Computed values

rev-vdW-DF2 run on SiCl3* ⟶ SiCl2* + Cl* at the Si-terminated (011) facet of IrSi (lattice constants b < a < c) (remark: this method missed its lab check) finished: activation energy from the adsorbed reactant = 0.02 eV
rev-vdW-DF2 run on reaction Ir(Me-amd)* → Ir(CH3NC(CH3)NCH2)* + H* on Ir(111), Me-amd: N,N'-dimethylacetamidinate (remark: this method missed its lab check) finished: activation energy from the adsorbed reactant = 0.82 eV
RPBE//rev-vdW-DF2 run on reaction Co(Cp)* → Co(cyclo[CCHCHCHCH])* + H* on Co/Si-terminated CoSi(100) precovered with 13.7 Si per nm², periodic surface cell of 1.17 square nanometres (remark: the surface itself rearranges; the layer rearranges into a higher form than its reference, and a lower one may exist) finished: activation energy from the adsorbed reactant = 2.03 eV
RPBE//rev-vdW-DF2 run on bond scission in adsorbed AlH3(N(CH3)3) yielding the adsorbates AlH3 and N(CH3)3 on the Mo(110) facet (remark: the barrier may be too low, as DFT didn't follow the whole path; it probably has a faster way to split) finished: activation energy from the adsorbed reactant = 1.48 eV, apparent activation barrier, referenced to the gas-phase reactant = -1.11 eV
rev-vdW-DF2 run on the reaction CH2NC(CH3)NCH* → CH2NC(CH3)NC* + H* on Ni-terminated δ-Ni2Si(100) (axes b < a < c) (remark: this method missed its lab check) finished: activation energy from the adsorbed reactant = 0.64 eV
r²SCAN+rVV10//rev-vdW-DF2 run on CNH2(a) → NH2(a) + C(a) on the nickel (111) surface (remark: the same calculation in rev-vdW-DF2 missed its lab check) finished: activation energy from the adsorbed reactant = 1.86 eV
optB88-vdW//rev-vdW-DF2 run on formation of Mo(NH3)F2* and F* from Mo(NH3)F3* on the Mo/N-terminated β-Mo2N(001) slab (remark: the same calculation in rev-vdW-DF2 missed its lab check) finished: activation energy from the adsorbed reactant = 0.33 eV
r²SCAN+rVV10//rev-vdW-DF2 run on reaction Ta(NH2)Cp(CO)* → TaCp(CO)* + NH2* on N-terminated ε-TaN(10-11) (remark: the same calculation in rev-vdW-DF2 missed its lab check) finished: activation energy from the adsorbed reactant = 0.83 eV
r²SCAN+rVV10//rev-vdW-DF2 run on SiICH2CHCH2* → CH2CHCH2* + SiI* on Si-terminated RhSi(011) (MnP type, lattice parameters b < a < c) (remark: the same calculation in rev-vdW-DF2 missed its lab check) finished: activation energy from the adsorbed reactant = 1.01 eV
r²SCAN+rVV10//rev-vdW-DF2 run on BBB* ⟶ B2* + B* at the Si-terminated (011) facet of PtSi (lattice constants b < a < c) (remark: the same calculation in rev-vdW-DF2 missed its lab check; the surface itself rearranges) finished: activation energy from the adsorbed reactant = 1.12 eV
r²SCAN+rVV10//rev-vdW-DF2 run on SiH2CH3_ads → SiHCH3_ads + H_ads on silicon-terminated Mo5Si3(110) (remark: the same calculation in rev-vdW-DF2 missed its lab check; the barrier may be too low, as DFT didn't follow the whole path) finished: activation energy from the adsorbed reactant = 0.60 eV
rev-vdW-DF2 run on the reaction N2H4* → NH2NH* + H* on Hf/N-terminated HfN(100) (remark: this method missed its lab check; the program warned about an electronic state; the barrier may be too low, as DFT didn't follow the whole path) finished: activation energy from the adsorbed reactant = 0.67 eV
r²SCAN+rVV10//rev-vdW-DF2 run on CCHCHCHC(a) → CHCHCHC(a) + C(a) on the ruthenium (0001) surface (remark: the same calculation in rev-vdW-DF2 missed its lab check) finished: activation energy from the adsorbed reactant = 1.73 eV
rev-vdW-DF2 run on bond scission of adsorbed CH3 that gives CH2* and H* on platinum (111) (remark: this method missed its lab check) finished: activation energy from the adsorbed reactant = 0.70 eV
optB88-vdW//rev-vdW-DF2 run on bond scission of adsorbed SiH3I that gives SiH3* and I* on copper (111) (remark: the same calculation in rev-vdW-DF2 missed its lab check) finished: activation energy from the adsorbed reactant = 0.03 eV, apparent activation barrier, referenced to the gas-phase reactant = -0.49 eV
optB88-vdW//rev-vdW-DF2 run on splitting of chemisorbed SiFCH₃ into adsorbed SiCH₃ and a fluorine adatom on Si-terminated Mo₃Si(110) (remark: the same calculation in rev-vdW-DF2 missed its lab check) finished: activation energy from the adsorbed reactant = 0.52 eV
rev-vdW-DF2 run on elementary step CH3N(CH)CH* → CH3NCH* + CH* on RhAl(110) with mixed Al/Rh termination (remark: this method missed its lab check) finished: activation energy from the adsorbed reactant = 1.00 eV
RPBE//rev-vdW-DF2 run on dissociation of adsorbed Si3H8 into adsorbed SiH3SiHSiH3 and H on the Si-terminated (111) surface of C54-phase TiSi2 with 8.8 preadsorbed Si atoms per nm², periodic surface cell of 1.36 square nanometres (remark: the reactant is unbound in this method, so this means little) finished: activation energy from the adsorbed reactant = 0.90 eV
r²SCAN+rVV10//rev-vdW-DF2 run on reaction Al(CH3CH(CH2)CH3)(CH2CHCH2)* → Al(CH3CH(CH2)CH3)* + CH2CHCH2* on Al/Co-terminated CoAl(110) (remark: the same calculation in rev-vdW-DF2 missed its lab check; the slab's lower magnetic state isn't used) finished: activation energy from the adsorbed reactant = 0.24 eV
r²SCAN+rVV10//rev-vdW-DF2 run on elementary step ScCl3* → ScCl2* + Cl* on Al3Sc(111) (Al/Sc termination, Sc precoverage 10.3 nm⁻²), periodic surface cell of 1.16 square nanometres (remark: the same calculation in rev-vdW-DF2 missed its lab check on clean surfaces' barriers; may include the slab's own magnetism; it may split as it lands) finished: activation energy from the adsorbed reactant = 0.40 eV
optB88-vdW//rev-vdW-DF2 run on reaction Rh(acac)(cod)* → Rh(acac)* + cod* on Rh(111) precovered with 2.5 CH3 per nm², 1.57 nm² cell, acac: acetylacetonate, cod: 1,5-cyclooctadiene (remark: the same calculation in rev-vdW-DF2 missed its lab check on clean surfaces' barriers; the layer rearranges into a higher form than its reference, and a lower one may exist; the search may have missed a lower arrangement of the layer; DFT didn't follow the whole path) finished: activation energy from the adsorbed reactant = 1.57 eV
r²SCAN+rVV10//rev-vdW-DF2 run on reaction Cu(acac)2* → Cu(CH3C(O)CHC(CH2)O)(acac)* + H* on Al-terminated θ-CuAl2(001) precovered with 1.1 acac per nm², 1.83 nm² cell, acac: acetylacetonate (remark: the same calculation in rev-vdW-DF2 missed its lab check on clean surfaces' barriers; it may split as it lands) finished: activation energy from the adsorbed reactant = 1.04 eV
optB88-vdW//rev-vdW-DF2 run on elementary step CH3N(CH2)CH2* → CH3N(CH)CH2* + H* at the Al/Ir-terminated (110) surface of IrAl (remark: the same calculation in rev-vdW-DF2 missed its lab check) finished: activation energy from the adsorbed reactant = 1.00 eV
RPBE//rev-vdW-DF2 run on elementary step Ti(NH2)Br3* → Ti(NH)Br3* + H* at the N/Ti-terminated (100) surface of TiN finished: activation energy from the adsorbed reactant = 1.42 eV
optB88-vdW//rev-vdW-DF2 run on reaction H2* → 2 H* on Al/Ni-terminated NiAl(110) precovered with 8.5 O per nm², periodic surface cell of 0.94 square nanometres (remark: the same calculation in rev-vdW-DF2 missed its lab check on clean surfaces' barriers) finished: activation energy from the adsorbed reactant = 0.55 eV, reverse activation barrier from the separately adsorbed products = 0.34 eV, apparent activation barrier, referenced to the gas-phase reactant = 0.45 eV, TS energy shift, covered minus clean surface, gas-referenced = 0.17 eV
optB88-vdW//rev-vdW-DF2 run on the reaction Ti(CH3C(CH2)CH3)Br3* → TiBr3* + CH3C(CH2)CH3* on Al-terminated Al3Ti(110) (remark: the same calculation in rev-vdW-DF2 missed its lab check) finished: activation energy from the adsorbed reactant = 0.45 eV
optB88-vdW//rev-vdW-DF2 run on conversion of an adsorbed C6 ring into an adsorbed C6 chain on the Si termination of NiSi2(111), chain-C6: a chain of bare carbon atoms, ring-C6: a ring of bare carbon atoms (remark: the same calculation in rev-vdW-DF2 missed its lab check; the surface itself rearranges) finished: activation energy from the adsorbed reactant = 0.65 eV